According to DFT-PBEsol, In7P2As3Sb2 (R3m) (+1% uniaxial strain along [0001]) has an energy relative to the unstrained cell of 0.749 meV/atom and a uniaxial stress, positive in tension of 0.838 GPa.